With rVV10, we obtain for a sheet of BiSe2 (C2/m) (3 layers) an electron affinity χ of 4.28 eV. With AM05, we obtain for a Bi atom occupying a Ge lattice site in La₃GeS₂ (P3̄m1, #164) (1 in every 4 substituted) an electronic density of states near the Fermi level (within about 0.4 eV) of 0.530 states/eV per atom. With DFT (r2SCAN), we obtain for a (101̄1)-oriented Au₇Ag₆ surface (R3̄m, #166) (thickness t = 13.9 Å) a WF of 4.62 eV. With DFT (PBEsol), we obtain for a Sn atom occupying a Ga lattice site in LaRh₂GaGe (I4mm, #107) (1 in every 5 substituted) an electronic density of states near the Fermi level (within about 0.4 eV) of 0.503 states/eV per atom. Calculations on a (010)-oriented Hf₃NbCN₂ surface (Imm2, #44) (thickness t = 4.5 Å) with r2SCAN+SOC yield an electronic density of states near the Fermi level (within about 0.2 eV) of 0.417 states/eV per atom. Calculations on the neutral Si vacancy (site 4 of 6) in Ge₃Si₆C (Imm2, #44) (periodic cell with 50 atoms) with DFT (PBEsol) (remark: doubtful: the average over energy may be far from the value at the Fermi level itself, and can even change the other way) yield an electronic density of states near the Fermi level (within about 0.4 eV) of 0.119 states/eV per atom. With DFT (PBEsol), we obtain for Cu₂FeAlO₄ (P3̄m1, #164) (remark: doubtful) a V/N of 9.8 A^3/atom. With DFT (r2SCAN), we obtain for TiAl₃N₄ (I4/mmm, #139) a unit cell dimension a of 4.106 Å, a c lattice constant of 8.228 Å, a ρ_calc of 4.425 g/cm³, an average distance from each atom to its closest neighbor of 2.025 Å and a minimum nearest-neighbour distance of 1.976 Å. Calculations on the (111) surface of Rb2ZrBr6 (Fm-3m) (6.1 Å film) with hybrid DFT (HSE06) yield an average distance from each atom to its closest neighbor of 2.838 Å, a slab thickness between the outermost nuclei of 3.044 Å and a minimum nearest-neighbour distance of 2.631 Å. With HSEsol+SOC, we obtain for a (110)-oriented BaIrIn₂ surface (Cmcm, #63) (thickness t = 8.2 Å) an electronic density of states near the Fermi level (within about 0.2 eV) of 0.569 states/eV per atom. Calculations on SrPdO₃ (Cmcm, #63) with DFT (r2SCAN) yield a ΔE_f of -1.65 eV atom⁻¹. With hybrid DFT (HSE06), we obtain for the (11-20) surface of BiGaTeO6 (P312) (10.4 Å film) a VBM depth below vacuum of 7.83 eV. Calculations on a neutral Rh vacancy (9-fold site) in Ce4Rh12Si (Im-3m) (34-atom cell, from the pure elements) with PET-OMat-S (machine-learned potential) yield a formation enthalpy of 0.79 eV. With DFT (r2SCAN), we obtain for a neutral Mo self-interstitial in MoAs (molybdenum monoarsenide) (P3m1, #156) (periodic cell with 36 atoms) an electronic density of states near the Fermi level (within about 0.4 eV) of 0.466 states/eV per atom. With HSE06+D3, we obtain for Sb₂SSeTe (Pm, #6) a calculated E_g of 0.47 eV. With DFT (r2SCAN), we obtain for Sn₄PtS₂Se₈ (P3m1, #156) a calculated largest gap near E_F of 0.336 eV and a calculated energy separation between the highest filled and lowest empty states of 0.336 eV. Calculations on a neutral H interstitial in VAu4 (Fmmm) (30-atom cell) with DFT (r2SCAN) yield an electronic density of states near the Fermi level (within about 0.4 eV) of 0.423 states/eV per atom, a spin polarization near E_F of -0.48 %, a total spin magnetic moment of the cell of 0.121 Bohr magnetons and a maximum atom-resolved spin moment of 2.074 Bohr magnetons. With DFT (PBEsol), we obtain for As substituting for P in MgNiP (P63/mmc) (1 in 8) a substitution energy of 0.61 eV. With r2SCAN+rVV10, we obtain for Ag₃ScAl₂O₆ (C2/m, #12) (remark: doubtful: it includes the strain energy of another functional's geometry) a ΔE_f of -2.34 eV atom⁻¹. Calculations on a N atom occupying an O lattice site (next to 1 Hf and 1 Zr) in Ba₃Hf₂ZrO₉ (P3̄m1, #164) (1 in every 18 substituted) with N12-SX yield a total spin magnetic moment of the cell of 1 Bohr magnetons. Calculations on a (010)-oriented Hf₂NiP surface (P2₁/m, #11) (thickness t = 5.3 Å) with DFT (r2SCAN) yield an electronic density of states near the Fermi level (within about 0.2 eV) of 0.994 states/eV per atom. Calculations on a two-dimensional (2D) nanosheet of Mg₂VBr₆ (C2/m, #12) (layer count 1) with DFT (r2SCAN) yield a net magnetization of 0.33 μB/atom. With WC, we obtain for a (010)-oriented MgCd₃HgTe₅ surface (Cm, #8) (thickness t = 4.6 Å) a VBM depth below vacuum of 5.41 eV. With vdW-DF2, we obtain for W3MoCr2 (P4/mmm) (remark: doubtful: it includes the strain energy of another functional's geometry) a ΔE_f of 0.10 eV atom⁻¹.